{"formula": "MgCd3S3Se", "sg": "P3m1, no. 156", "case": "at 1 GPa", "xc": "GGA-PBEsol", "softest optical mode frequency at q = 0 (negative if unstable) [cm-1]": 31.49}
{"formula": "Mg2CdZnO4", "sg": "I-42m, no. 121", "case": "biaxially strained by +0.8% in the (001) plane", "xc": "r2SCAN+D3(BJ)", "softest optical mode frequency at q = 0 (negative if unstable) [cm-1]": 129.3, "mean electronic dielectric constant ε_∞": 3.684, "directionally averaged long-wavelength refractive index": 1.919}
{"formula": "La2YO3", "sg": "P-3m1, no. 164", "case": "biaxially strained by -1.2% in the (0001) plane", "xc": "HSE", "softest optical mode frequency at q = 0 (negative if unstable) [cm-1]": 102.8}
{"formula": "Ta3Fe", "sg": "P4/mmm, no. 123", "xc": "r²SCAN", "softest optical mode frequency at q = 0 (negative if unstable) [cm-1]": 109.0}
{"formula": "SrMgPd2Zn", "sg": "I-4m2, no. 119", "xc": "PET-MAD-S 1.6 (machine-learned potential)", "softest optical mode frequency at q = 0 (negative if unstable) [cm-1]": 94.19}
{"formula": "WC-type zirconium monosulfide", "case": "biaxially strained by -1% in the (10-10) plane", "xc": "GFN1-xTB (tight binding)", "softest optical mode frequency at q = 0 (negative if unstable) [cm-1]": 181.4}
{"formula": "ZnHgTe2", "sg": "P3m1", "case": "-1.5% biaxial strain in the (11-20) plane", "xc": "GGA-PBEsol", "softest optical mode frequency at q = 0 (negative if unstable) [cm-1]": 16.44}
{"formula": "MoRu3Al2", "sg": "Cmmm, no. 65", "xc": "GGA-PBEsol", "softest optical mode frequency at q = 0 (negative if unstable) [cm-1]": 122.2, "electron-phonon interaction constant lambda": 0.329, "mean free path of electrons at 300 K [nm]": 10.14}
{"formula": "MgCdPt2In2", "sg": "P-4m2, no. 115", "case": "biaxially strained by +2% in the (001) plane", "xc": "GGA-PBEsol", "softest optical mode frequency at q = 0 (negative if unstable) [cm-1]": 69.29}
{"formula": "tungsten digermanide", "sg": "I4/mmm, no. 139", "case": "[100] axis strained uniaxially by +0.75%", "xc": "BEEF-vdW", "softest optical mode frequency at q = 0 (negative if unstable) [cm-1]": 163.0}
{"formula": "BaPt4Al", "sg": "F-43m", "xc": "GGA-PBEsol", "softest optical mode frequency at q = 0 (negative if unstable) [cm-1]": -55.19}
{"formula": "AgSbAs2", "sg": "I-42d, no. 122", "xc": "r²SCAN", "softest optical mode frequency at q = 0 (negative if unstable) [cm-1]": 27.08}
{"formula": "Ni7Cu", "sg": "Fm-3m", "case": "on the lattice of Pd7Cu", "xc": "r²SCAN", "softest optical mode frequency at q = 0 (negative if unstable) [cm-1]": 61.21}
{"formula": "AlTlP2", "sg": "I-42d, no. 122", "xc": "PET-MAD-S 1.6 (machine-learned potential)", "softest optical mode frequency at q = 0 (negative if unstable) [cm-1]": 51.75}
{"formula": "Li2ThGeSe4", "sg": "P2/m", "case": "on the lattice of Li2ThSnSe4", "xc": "r²SCAN", "softest optical mode frequency at q = 0 (negative if unstable) [cm-1]": -97.65, "mean electronic dielectric constant ε_∞": 7.778, "directionally averaged long-wavelength refractive index": 2.789}
{"formula": "Ni2Cd3", "sg": "P-3m1", "case": "on the lattice of Pd2Cd3", "xc": "HSE", "softest optical mode frequency at q = 0 (negative if unstable) [cm-1]": 73.55}